DFT results

Within r2SCAN-D4//PBE0-D3(BJ), the gas-phase reaction ZnCl(SMe) → ZnCl + SMe (remark: not checked against measurements) is found to have a BDE at 298 K of 309.4 kJ mol⁻¹.